Within r2SCAN+D3(BJ)-ATM, cesium uranate [I4/mmm] is found to have an E_form of -2.87 eV atom⁻¹. In experiments on it, the formation enthalpy is -461 kcal/mol (298 K).

PdK2Te2 [Cmc2_1] was studied in MACE-MPA-0 (machine-learned potential), where its E_form equals -0.81 eV atom⁻¹.

Within DFT-PBEsol, ordered Hf0.5Zr1.5V2C3N [Pm] is found to have an E_form of -0.92 eV atom⁻¹.

Mg5In2Sn2 [C2/m] was studied in DFT (r2SCAN), where its E_form equals -0.09 eV atom⁻¹.

Within DFT (r2SCAN), Ti6TaIn5 [Cmmm] is found to have an E_form of -0.20 eV atom⁻¹.

Within DFT-PBEsol, VNb2S6 [P-31m] (remark: doubtful: it includes the strain energy of another functional's geometry) is found to have an E_form of -1.05 eV atom⁻¹.

Ru4VGe3 [I4/mmm] was studied in DFT (r2SCAN), where its E_form equals -0.29 eV atom⁻¹.

Sn2Ir2Ba [I4/mmm] was studied in optB88-vdW (remark: doubtful: it includes the strain energy of another functional's geometry), where its E_form equals -0.38 eV atom⁻¹.

ordered Mg0.5Cd0.25Zn0.25Se [Cm] was studied in DFT (LDA) (remark: doubtful: it includes the strain energy of another functional's geometry), where its E_form equals -0.90 eV atom⁻¹.

Within optB88-vdW, Ni2Co5Mn3 [P4/mmm] (remark: not the ground state; doubtful: it includes the strain energy of another functional's geometry) is found to have an E_form of 0.05 eV atom⁻¹.

Pt2HfMgSb2 [I-42d] was studied in SCAN+rVV10 (remark: doubtful: it includes the strain energy of another functional's geometry), where its E_form equals -1.09 eV atom⁻¹.

Within PET-MAD-S 1.6 (machine-learned potential), BaGaSbF [P4/nmm] is found to have an E_form of -1.93 eV atom⁻¹.

Within PET-MAD-S 1.6 (machine-learned potential), Ti4C2SnPb [P2/m] is found to have an E_form of -0.75 eV atom⁻¹.

ZnCaBa [C2/m] was studied in WC (remark: doubtful: it relaxed to a cell whose proportions differ from the given one's by over 8%), where its E_form equals -0.06 eV atom⁻¹.

Within MACE-MPA-0 (machine-learned potential), Co2CaSiP [I4mm] is found to have an E_form of -0.76 eV atom⁻¹.

Al4Se3S2 [C2/m] was studied in MACE-MPA-0 (machine-learned potential), where its E_form equals -0.73 eV atom⁻¹.

Within DFT (r2SCAN), ZnCu2GeTe3Se [Cm] is found to have an E_form of -0.27 eV atom⁻¹.

ZnInLaTeSe2 [Pm] was studied in MACE-MPA-0 (machine-learned potential), where its E_form equals -1.02 eV atom⁻¹.

Within DFT-PBEsol, VTaB3 [Cmcm] is found to have an E_form of -0.82 eV atom⁻¹.

Within SevenNet-0 (machine-learned potential), BaSb2AlGaO7 [R3] is found to have an E_form of -2.15 eV atom⁻¹.

Within DFT (r2SCAN), GaAgMgSe3 [Cm] is found to have an E_form of -0.82 eV atom⁻¹.

β-bismuth niobate was studied in hybrid DFT (HSE06), where its E_form equals -2.13 eV atom⁻¹.

LaRhAsO [P4/nmm] was studied in DFT (LDA) (remark: doubtful: it includes the strain energy of another functional's geometry), where its E_form equals -2.13 eV atom⁻¹.

Within hybrid DFT (HSE06), SnRu2Mg2 [P4/mbm] (remark: doubtful: it includes the strain energy of another functional's geometry) is found to have an E_form of -0.14 eV atom⁻¹.

RuCrP2 [Pmc21] was studied in SevenNet-l3i5 (machine-learned potential), where its E_form equals -0.61 eV atom⁻¹.

Pd13Te3 [Fd-3m] was studied in PET-MAD-S 1.6 (machine-learned potential), where its E_form equals -0.22 eV atom⁻¹.

Within DFT (LDA), Al2Co3Nb [P4/mmm] (remark: doubtful: it includes the strain energy of another functional's geometry) is found to have an E_form of -0.52 eV atom⁻¹.

RhMg2Sr [Cmcm] was studied in r2SCAN+SOC, where its E_form equals -0.33 eV atom⁻¹.

Within r2SCAN+rVV10, PdCoP [P4/nmm] is found to have an E_form of -0.58 eV atom⁻¹.

Ni5Rh3Ag [Fmm2] was studied in DFT-PBEsol, where its E_form equals 0.15 eV atom⁻¹.

Within PBEsol+D3(BJ), ordered In0.25Ga0.5Al0.25P [P3m1] (remark: doubtful: it includes the strain energy of another functional's geometry) is found to have an E_form of -0.31 eV atom⁻¹.

Within DFT (r2SCAN), KIrS2 [R-3m] is found to have an E_form of -0.89 eV atom⁻¹.